| formula | symmetry | case | functional | net spin on all the N atoms [electrons] | net spin on all the Si atoms [electrons] | net spin on all the Ta atoms [electrons] |
|---|---|---|---|---|---|---|
| beta-Si3N4 | P63/m | interstitial Ta, charge +1, spin 1, about S6 symmetry | hybrid DFT (HSE06) | 0.37 | 0.15 | 1.48 |